cesium cadmium fluoride (CsCdF3) (R-3m), Ba-for-Cs substitution (Ba_Cs), 1 in every 8, with +3% equibiaxial strain parallel to (111) in the ordered crystal's frame by DFT (r2SCAN) (remark: doubtful: it includes the strain energy of another functional's geometry) => energy of substitution -1.21 eV